DFT results

r2SCAN0+SOC run on Cs₂ZnCl₂Br₂ (I4/mmm, no. 139) finished: volume = 33.1 Å³ per atom
WC run on RbIrS2 (R-3m) finished: volume = 20.5 Å³ per atom
DFT (LDA) run on AlZr₂Ti (P4/mmm, no. 123) finished: density of states within about 0.2 eV of the Fermi level = 1.012 states/eV per atom, mean Fermi velocity = 3.497 10⁵ m/s
DFT (LDA) run on Nb₅Cu (Cmmm, no. 65) finished: density of states within about 0.2 eV of the Fermi level = 1.087 states/eV per atom
DFT (LDA) run on Ba₂ZrPdO₆ (Fm3̄m, no. 225) (remark: doubtful) finished: hole mass (harmonic mean over directions) = 2.294 m_e
r2SCAN+D3(BJ)-ATM run on SrAlInSnO₆ (R3, no. 146) finished: computed smallest direct gap = 2.914 eV
r2SCAN+D3(BJ) run on NaLaTiO₄ (P4/nmm, no. 129) finished: formation energy = -3.28 eV per atom
DFT-r2SCAN run on GaAl₂N₃ (Immm, no. 71), -1.5% biaxial strain in the (010) plane finished: longest distance from Ga to its first shell of neighbours = 2.079 Å, strain normal to the (010) plane = 1.363 %